DFT results

Sr₂CaAu (P4mm, tetragonal) by r2SCAN+rVV10 -> energy of formation -0.4 eV per atom
RbScTe₂ (R3̄m, rhombohedral) by DD-RSH-CAM+SOC -> calculated smallest direct gap 2.339 eV
LuScCS (R3m, rhombohedral) by optB88-vdW -> density of states within about 0.2 eV of the Fermi level 0.056 states/eV per atom
In4SnO8 (C2/m) by r2SCAN -> lattice constant b 3.337 Å, lattice constant c 10.35 Å, density 6.269 g/cm³, mean distance to the nearest neighbour 2.052 Å, β of the conventional cell 125.0 °
chalcopyrite CuGaSe₂ (I4̄2d, tetragonal) by r2SCAN -> elastic constant C33 97.77 GPa, elastic constant C44 43.92 GPa, Poisson's ratio (Hill average) 0.299, longitudinal speed of sound in a polycrystal 4.519 km/s, transverse speed of sound in a polycrystal 2.419 km/s, elastic Debye temperature 287.8 K [expt.: Debye temperature = 275 K (chalcopyrite)]
SnGe3SeTe3 (Pm) by rVV10 -> bulk modulus 24 GPa
NaGaAsH (P3m1, trigonal) by HSE06 -> calculated smallest direct gap 2.205 eV
Hf2Nb2CN3 (Pmmm) by PET-OMAD-S (machine-learned potential) -> bulk modulus 266 GPa
CaNiPdSi₂ (I4̄m2, tetragonal) by LDA -> density of states within about 0.2 eV of the Fermi level 0.560 states/eV per atom
Y₃GaN (Pm3̄m, cubic), ε_[001] = +0.8%, uniaxial by PBEsol -> density of states within about 0.2 eV of the Fermi level 0.358 states/eV per atom, Drude plasma energy (mean over directions) 3.232 eV, Drude plasma energy (in the basal plane) 3.218 eV, Drude plasma energy (along c) 3.260 eV, resistivity times mean free path, ρλ (mean over directions) 22.55 10⁻¹⁶ Ω m², resistivity times mean free path, ρλ (in the basal plane) 22.77 10⁻¹⁶ Ω m²
ZrTi₂RuN₄ (R3m, rhombohedral) by r2SCAN -> density 6.974 g/cm³, mean distance to the nearest neighbour 2.129 Å, lattice constant a 3.141 Å, lattice constant c 28.77 Å, mean distance from the Ru site to its 6 nearest neighbours 2.147 Å
MnRuNiAl (F4̄3m, cubic), +2.25% strain along the [001] axis, no transverse cell relaxation by r2SCAN -> net moment 1.0 μB per atom